According to GGA-PBE, MgIr6Ga6 (P6/mmm) (on the lattice of MgCo6Ga6) has a DOS within ~0.4 eV of EF of 0.586 states/eV per atom.